Computed values

- adsorbate-free β-Si3N4(0001) surface, band of the torsion of CH3 bonded to C (mixed with the torsion of CH3 bonded to N; one mode per cell) at the reacting site after the step Hf(NEtMe)4 → Hf(NEtMe)3* + NEtMe*, cell area 1.5 nm²: PBEsol (remark: not checked against measurements; the product may have lower forms; less sure, as it couples to atoms that were held; rough, from few k-points) IR band intensity per simulation cell (sum over both field directions parallel to the surface) 11 km/mol
- α-cristobalite SiO2(101) with 4.9 single silanols per nm², band of the O-H stretch of weakly hydrogen-bonded OH bonded to Hf and Si (one mode per cell) at the reacting site after the step Hf-O-H* + ZrCl4 → Hf-O-ZrCl3* + HCl (earlier: HfCl4 binds at O-H and loses Cl as HCl, then H2O replaces the grafted group's Cl with OH, releasing HCl (three times)), 1.6 nm² cell: PBEsol (remark: not checked against measurements; the product may have lower forms; rough, from few k-points) IR band intensity per simulation cell (sum over both field directions parallel to the surface) 380 km/mol
- H-covered Si(001)-2×1, band of the antisymmetric stretch of H bonded to Ge and Si (one mode per cell) at the reacting site after the step H* + H* → H2(g) (with both atoms from the first of two neighbouring top atoms that aren't dimerised (SiH-H and GeH-H); each site atom also has an outer H), 2.4 nm² cell: r2SCAN+rVV10 (remark: not checked against measurements; this method's intensities are noisy on Si and Ge, and weak ones by twofold or more; the product may have lower forms) out-of-plane IR intensity per cell 7.4 km/mol
- hydroxylated monoclinic HfO2(-111), with 2.3 terminal OH and 2.3 bridging OH per nm², band of the bend of OH bonded to two Hf (the 4th highest in wavenumber of 4 such; one mode per cell) at the reacting site after the step O-H* + Hf(OMe)4 → O-Hf(OMe)3* + MeOH, 1.3 nm² cell: PBEsol (remark: not checked against measurements; the product may have lower forms) out-of-plane IR intensity per cell 33 km/mol
- hydroxylated α-Al2O3(0001) with a bridging OH density of 15.3 nm⁻², band of the antisymmetric N-C stretch of CH3 bonded to N (mixed with the bend of OH bonded to two Al; rock of CH3 bonded to N; one mode per cell) at the reacting site after the step O-H* + SiMe2(NMe2)2 → O-SiMe2(NMe2)* + HNMe2, cell area 1.4 nm²: r2SCAN+rVV10 (remark: not checked against measurements; the product may have lower forms) out-of-plane IR intensity per cell 0.2 km/mol